Computed values

When an O atom (neighbours In at 2.09 Å (which has 6 O), In at 2.13 Å (5 O), In at 2.13 Å (5 O)) in amorphous In-Ga-O with In:Ga = 3:1 (quench 1, defect-free, rearranged to lower energy, 1 eV broadening, energies calibrated to expt. ZnO peak) is calculated with LAK with a full core hole on r²SCAN geometries (remark: such values missed their lab check; a learned potential made the glass), the E_onset (O K-edge, σ = 0.25 Mb) is 531.09 eV, the O K-edge XAS centroid (528–548 eV) is 538.11 eV, the O K-edge XANES peak energy (peak 1 of 3) is 533.0 eV, the energy of the 2nd of 3 peaks in the O K-edge XANES is 538.4 eV and the hν at O K-edge XAS peak 3 of 3 is 542.2 eV.
When an In atom (neighbours O at 2.07, 2.11, 2.12 and 2.27 Å; nearest metal In at 3.04 Å; 2.11 Å from the defect) at an O vacancy (charge +1; the missing O was bonded to 3 In; nearest metals In at 2.0 Å, In at 2.1 Å, In at 2.5 Å, In at 3.4 Å and In at 3.7 Å) in am-In2O3 is calculated with LAK on r²SCAN geometries (remark: a learned potential made the glass; this form is never the stable one in HSE06), the s-channel spin population in the atom's projector augmented-wave sphere is 0.037 electrons, the np↑ − np↓ within the atomic PAW sphere is 0.057 electrons and the d contribution to the atomic spin moment inside the PAW sphere is 0.010 electrons.
When the gas-phase dissociative ionization e⁻ + MgMe(NH2) → MgMe + NH2⁺ + 2 e⁻ is calculated with PBE0-D3(BJ)//ωB97X-D3(BJ) (remark: not checked against measurements), the thermochemical reaction threshold ΔE(0 K) is 14.48 eV.
We ran PBEsol ΔSCF on r²SCAN+rVV10 geometries on a surface Ru atom (bonded to O and 9 Ru, and to O of the adsorbate; 1.1 Å below the adsorbate-free surface's top heavy atom) beside adsorbed atomic O on Ru(0001), with a quarter layer of O in hcp hollows (2×2) (coverage 0.99 per nm²) (remark: a bond of the surface opens) and found that its Ru 3d5/2 XPS peak position on a Fermi-referenced binding-energy scale calibrated with one measured line is 280.29 eV and its Ru 3d5/2 core-level shift with respect to the substrate line is 0.30 eV.
When bond scission in a free Y(SiH3)3 molecule to form Y(SiH3)2 and SiH3 is calculated with r²SCAN-D4//ωB97X-D3(BJ) (remark: not checked against measurements), the bond cleavage energy at 0 K is 2.28 eV.
We ran r²SCAN+rVV10 on a single Ir adatom on bare β-Si3N4(0001) (remark: the surface is metastable, as it has a lower form) and found that its closest N separation at the energetically most favourable adsorption site is 2.00 Å, its vertical adatom height in the most favourable adsorption site, referenced to the clean surface's outermost atom is 0.23 Å, its net Bader charge at the lowest-energy adsorption site is 0.06 e and its abs(ms) of the adatom from Hirshfeld partitioning, lowest-energy adsorption site is 0.75 μ_B.
When a substitutional silver impurity at the gallium site in wurtzite GaN in #186 (ground-state structure at each charge state q) is calculated with DFT-HSE06 (remark: a doubtful electronic state; not checked against measurements), the defect level E(-1/-2) − Ev, hydrostatic strain with ΔV/V₀ = -1.5% is 1.936 eV, the defect level E(-1/-2) − Ev, hydrostatic strain with ΔV/V₀ = +1.5% is 1.872 eV, the thermodynamic transition level ε(-1/-2) relative to the valence band maximum under +2% biaxial strain in the (001) plane is 1.856 eV and the ε(-1/-2) − E_VBM for the lowest-energy orientation under [100] uniaxial stress at +1% strain is 1.888 eV.
When a single Al vacancy at the mixed Al/Ru-terminated RuAl(110) surface (CsCl type) (ideal, unreconstructed surface) is calculated with DFT-PBEsol (remark: the same calculation in r2SCAN missed its lab check on pure metals' adatoms; its lowest form is Ru vacancy plus Ru on Al's site; uses lower magnetic states in which it wasn't relaxed), the migration energy barrier in the [001] direction is 1.49 eV, the E_f + Em, diffusion ∥ [001], stoichiometric, 300 °C is 2.98 eV, the saddle-point energy for hopping along [001], referenced to the unreconstructed defect is 0.69 eV, the migration energy perpendicular to [001] is 1.58 eV, the E_f + Em, diffusion ⊥ [001], stoichiometric, 300 °C is 3.07 eV and the saddle-point energy for hopping across [001], referenced to the unreconstructed defect is 0.78 eV.
When TiBr4 + SiH2Cl2 → TiHBr3 + SiHBrCl2 (gas-phase ligand exchange) is calculated with transition-state theory with Eckart tunneling on PBE0-D3(BJ)//ωB97X-D3(BJ) (remark: not checked against measurements; part of the path wasn't followed, so the barrier may be higher), the log10 k_HPL at 100 °C (k in cm³/molecule/s) is -28.1, the log10 k_HPL at 200 °C (k in cm³/molecule/s) is -25.3, the log10 k_HPL at 300 °C (k in cm³/molecule/s) is -23.4 and the log10 k_HPL at 400 °C (k in cm³/molecule/s) is -22.1.
When an inhibitor layer of ethanol (bound by EtOH → C2H5O* + H*) on bare C54-TiSi2(001) (1.57 nm² cell) is calculated with optB88-vdW//r²SCAN+rVV10 (remark: r2SCAN+rVV10 missed its lab check on layers' densities and losses; the slab has a lower form), the reaction energy per added molecule from 0 to 0.6 per nm² is -2.13 eV, the reaction energy per added molecule from 0.6 to 1.3 per nm² is -2.20 eV, the reaction energy per added molecule from 1.3 to 1.9 per nm² is -2.17 eV, the reaction energy per added molecule from 1.9 to 2.6 per nm² is -2.01 eV, the reaction energy per added molecule from 2.6 to 3.2 per nm² is -1.97 eV and the reaction energy per added molecule from 3.2 to 3.8 per nm² is -1.93 eV.
When a substitutional boron impurity at the oxygen site in ordered Hf0.5Zr0.5O2 in #4 (ordered alloy, Wyckoff position 2a, neighbors: 2 Zr + 1 Hf + 1 O, mean distance 2.21 Å) is calculated with G₀W₀@r²SCAN + r²SCAN relaxation energies (remark: the host's gap may be too narrow; not converged with the cell's size; not checked against measurements), the transition level (1−/3−) above Ev is 4.77 eV.
We ran DFT-HSE06 on Mg on In's site in InAl7N8 in Cm (an ordered alloy) (remark: not checked against measurements) and found that its zero-phonon transition energy for electron capture by the q = 0 defect is 3.90 eV, its Franck–Condon shift for electron capture at charge 0 is 0.76 eV, its mean energy of the phonons coupled to electron capture by a center of charge 0 is 72 meV, its lower-bound estimate of the Huang–Rhys parameter S for electron trapping in charge state 0 is 10.6, its classical CC-diagram barrier to nonradiative electron trapping by a defect of charge 0 is 3.25 eV and its PL band maximum ħω_max for radiative capture of a CBM electron in charge state 0 is 3.14 eV.
When Dy-doped, O-deficient anatase TiO2 (2 Dy_Ti + 1 V_O in 16 f.u.) (lowest-energy configuration in the search, zero-stress geometry, symmetry P1, a ≤ b along the parent anatase axes, single-domain crystal at constant strain, 0 K) is calculated with DFT-PBEsol (remark: the same calculation in r2SCAN+rVV10 missed its lab check; the anatase cell is probably only metastable; functionals disagree on whether it's polar; the cell is polar, so this may be a frozen ferroelectric's response), the average static dielectric constant is 42.4, the static dielectric constant along a is 54.2, the zero-frequency dielectric constant for E ∥ b is 46.1 and the static permittivity parallel to the c axis is 26.9.
When the reaction MoH(CO)5(g) + e⁻ → Mo(CO)5⁺(g) + H(g) + 2e⁻ is calculated with r²SCAN-D4//ωB97X-D3(BJ) (remark: not checked against measurements), the thermochemical reaction threshold ΔE(0 K) is 9.99 eV.
When a Ga atom (bonded to 4 O at 1.80 to 1.94 Å) in a-In–Ga–Zn–O with cation ratio In:Ga:Zn = 4:2:3 (melt-quench model no. 3, without defects) is calculated with LAK on r²SCAN geometries (remark: such values missed their lab check; a learned potential made the glass), the ⁷¹Ga quadrupolar coupling constant C_Q is -22.9 MHz.
When SiH2CH2CHCH2(ads) → CH2CHCH2(ads) + SiH2(ads) on NiSi2(111) with Si termination is calculated with r²SCAN+rVV10//rev-vdW-DF2 (remark: the same calculation in rev-vdW-DF2 missed its lab check; no saddle, as the path falls straight to the products), the peak energy of the proposed reaction pathway with respect to the adsorbed reactant is 1.05 eV.
When an O atom (of a hydroxyl; neighbours Zn at 1.92 Å (which has 4 O), Zn at 2.01 Å (4 O), In at 2.45 Å (6 O); H at 0.988 Å; 0.99 Å from the defect) at interstitial H (charge +1; as a hydroxyl; nearest metals Zn at 2.3 Å, Zn at 2.5 Å, Ga at 2.5 Å, In at 2.9 Å and Ga at 3.0 Å) in a-In–Ga–Zn–O with cation ratio In:Ga:Zn = 1:1:2 is calculated with LAK with a full core hole on r²SCAN geometries (remark: such values missed their lab check; a learned potential made the glass), the O K-edge onset energy relative to that of the same atom in the defect-free cell is 2.30 eV and the O K-edge XAS spectral centroid relative to that of the same atom in the absence of the defect is 0.81 eV.
We ran r²SCAN + transition-state theory on O-vacancy defect in an a-Ga-Zn-O film composition of Ga:Zn = 1:5 (atomic) (remark: a learned potential made the glass; not checked against measurements) and found that its sample-to-sample spread (σ) of the diffusion activation energy Ea, q = +2, over 100–400 °C is 0.20 eV.
When a ferroelectric Pca2_1 Hf0.5Zr0.5O2(001) film sandwiched between Mo(110) electrodes under short-circuit conditions (8 cation planes thick, ordered alloy, bcc Mo strained to fit the film, abrupt single-domain model, polarization counted from cubic fluorite, with W in place of all the outermost cations and 1 O added for each outermost cation at its top interface, polarized toward the top interface, at the interface that the polarization points away from) is calculated with r²SCAN+rVV10 (remark: not checked against measurements), the surface density of contacts between the film's Hf and the electrode's Mo is 12.6 per nm², the length of the shortest contact between hafnium in the film and molybdenum in the electrode is 2.94 Å and the mean contact distance between the film's hafnium and the electrode's molybdenum atoms is 3.41 Å.
We ran HSE06 on r²SCAN geometries on a Zn atom (bonded to 4 O; 3.27 Å from the defect) at an O vacancy (charge 0; the missing O was bonded to 1 Ga and 2 Zn; nearest metals Zn at 1.6 Å, Ga at 1.7 Å, Zn at 1.8 Å, Zn at 2.7 Å and Zn at 3.3 Å) in am-InGaZnO4 (remark: such values missed their lab check; a learned potential made the glass) and found that its electric quadrupole interaction constant C_Q(⁶⁷Zn) is -14.2 MHz.
We ran RPBE//r²SCAN+rVV10 on the reaction Hf* + F* + Zn(C2H5)2(g) → Hf(C2H5)* + ZnF(C2H5)(g) at a top Hf atom (originally bonded to 5 F and 1 O) on amorphous HfO2 with 6.7×10¹⁴ F atoms/cm² (1.19 nm^2 surface supercell) (remark: not checked against measurements; one patch of a glass that a learned potential made; the surface is metastable, as it has a lower form) and found that its energy change on ligand uptake is 1.19 eV.
When Mn single atom on pristine 1T-phase HfSe2 monolayer, free-standing is calculated with r²SCAN+rVV10 (remark: this method missed its lab check; may not be converged), the binding energy at the global-minimum site with respect to the free atom, positive if bound is 2.08 eV, the transition-state energy relative to the isolated atom, for passage through the sheet is 0.07 eV, the energy relative to bulk Mn at its deepest site is 1.38 eV and the ETS for penetration vs. bulk Mn is 3.53 eV.
We ran DFT-r2SCAN on polar orthorhombic (Pca21) HfO2 with Ba on 3.12% of the cation sites and compensating vacancies on 1.56% of the O sites ((111) film at +1% biaxial strain, one quasi-random Hf31BaO63 cell, single domain, axis 1 the long one and 3 along the polarization as counted from fluorite) (remark: not checked against measurements) and found that its substrate-clamped piezoelectric constant d33,f in the out-of-plane direction is -2.37 pm/V.
We ran ωB97M-V//ωB97X-D3(BJ) on gaseous YFCl2 (name: dichlorofluoroyttrium) and found that its Cl 3p weight in the hole orbital created by vertical ionization is 98 % and its root-mean-square radius of the orbital emptied on vertical ionisation is 2.4 Å.
When the AbA CaC AbA BcB stacking configuration of 4-layer MoS2 (atomic planes listed from the bottom, A/B/C for anions and a/b/c for cations) is calculated with r²SCAN+rVV10 (remark: not checked against measurements), the binding energy per interface between layers is 22.04 meV/Å².
We ran r²SCAN ΔSCF on r²SCAN+rVV10 geometries on a surface Ni atom (bonded to 4 Si, and to S of the adsorbate; 0.2 Å above the adsorbate-free surface's top heavy atom) beside intact adsorbed MeSH on clean (010)-oriented NiSi surface (Pnma convention, b shorter than a and c) (θ = 0.89 nm⁻²) (remark: its lab check passed, but had no case like this; the thin slab distorts; the surface is metastable, as it has a lower form; its calibration, in a metal, may not carry over; at best metastable, as a reacted form is lower) and found that its Ni 2p3/2 XPS peak position on a Fermi-referenced binding-energy scale calibrated with one measured line is 853.07 eV.
We ran transition-state theory on ωB97M-V//r²SCAN+rVV10 on the reaction [C6H4N3]* + Mo(CO)6 → [C6H4N3]Mo(CO)5* + CO at a full inhibitor layer of benzotriazole (bound by benzotriazole + OH* → C6H4N3* + H2O; 2.1 per nm²) on non-crystalline SiO2 with 4.1 surface OH groups per square nanometer (1.45 nm² slab cell, gas phase at 10 Pa) (remark: not checked against measurements; an unconfirmed saddle; one patch of a glass that a learned potential made; the slab has a lower form; with estimated vibrations) and found that its log10 of the site-normalized net reaction rate in s⁻¹ at 150 °C, with competing channels neglected is -10.3, its log10 of the site-normalized net reaction rate in s⁻¹ at 250 °C, with competing channels neglected is -8.4 and its log10 of the site-normalized net reaction rate in s⁻¹ at 350 °C, with competing channels neglected is -7.0.
When the transition state of the gas-phase reaction CoCp(CO)2 + Si(CH3)(OSiH3)3 → Co(CH3)(CO)2 + Si(OSiH3)3(cyclo[CHCHCHCHCH]) (singlet path, step 2 of 2; second reactant: a molecular model of a methyl; surface modeled: a low-k organosilicate) is calculated with ωB97X-D3(BJ), the absolute frequency of the imaginary mode is 73 cm^-1, the Co–Si distance for the extra bond between the two reactants is 2.23 Å, the Mayer bond order of the additional Co–Si bond between the two reactants is 0.62 and the sum of Hirshfeld charges on the atoms of the first reactant is 0.18 e.
When a near-interface Si dangling bond with three O neighbours in SiO2 on the polar 4H-SiC surfaces (4.6 Å into a-SiO2 from interface 1, SiO2/4H-SiC(0001) (Si face)) is calculated with TASK (remark: one site in one model; one charge is only metastable; the same calculation in HSE06 missed its lab check), the E(0/-1) − EV in terms of the 4H-SiC valence band edge is 3.08 eV.
When the reaction AlH(N(CH3)2)* → Al(N(CH3)2)* + H* on Al/Ir-terminated IrAl(110) is calculated with harmonic transition-state theory on optB88-vdW//rev-vdW-DF2 (remark: the same calculation in rev-vdW-DF2 missed its lab check on barriers; a bond is so stretched that an adsorbate may be little more than its pieces), the log10 kf(200 °C) in s⁻¹ is 11.9, the log10 kf(300 °C) in s⁻¹ is 12.2 and the log10 kf(400 °C) in s⁻¹ is 12.4.
When one CO2 molecule in amorphous SiBCN (hydrogen content 8 at.%, cell composition Si28B24N54C8H10) (at the minimum-energy site of one simulation cell, centre 3.12 Å from the closest atom of the guest-free glass, closest contact O···H = 2.53 Å) is calculated with r²SCAN on r²SCAN+rVV10 geometries (remark: not checked against measurements; the glass is a bond-switching model; for the intact gas, which may also react with the glass), the solution energy E_sol (gas-phase reference, negative = bound) is -0.27 eV.
We ran LAK on r²SCAN geometries on an O atom (bonded to 4 In; 2.94 Å from the defect) at an O vacancy holding one H (charge -1; as H on metal; the missing O was bonded to 3 In; nearest metals In at 2.1 Å, In at 2.2 Å, In at 2.4 Å, Ga at 2.9 Å and In at 3.5 Å) in a-In–Ga–Zn–O with cation ratio In:Ga:Zn = 10:1:1 (remark: such values missed their lab check; a learned potential made the glass; it may ionize in a larger cell; metals trap two of the electrons, and in HSE06 such forms are almost never as stable as charge +1; includes a lasting rearrangement of the glass; the sign means little, as η is near 1) and found that its ¹⁷O QCC (C_Q) is 1.72 MHz.